{"compound": "AgBeAs", "space_group": "#194", "method": "PET-MAD-S 1.6 (machine-learned potential)", "formation energy from the elements [eV atom⁻¹]": 0.09}
{"compound": "ordered Ge0.5Si0.5O2", "space_group": "#44", "system": "under 7.5 GPa", "method": "r2SCAN", "a-axis lattice constant [Å]": 5.369, "lattice parameter b [Å]": 7.711, "c [Å]": 9.022, "D_calc [g/cm³]": 2.929, "⟨dNN⟩ [Å]": 1.620}